Calculated properties

[r²SCAN] Ta4N5 (space group I4/m), Ni replacing Ta (remark: not checked against measurements): solution energy of Ni relative to bulk Ni and bulk Ta = 3.01 eV